DFT results

Crystal & Symmetry & Theory & Remark & Mixing enthalpy with respect to Fm3̄m K₃GaH₆ and Fm3̄m Na₃GaH₆ [meV atom⁻¹] \\
\hline
K₂NaGaH₆ & Fm3̄m, no. 225 & DFT-HSE06 & doubtful: the cell and its end members may not have kept one structure & -68.05 \\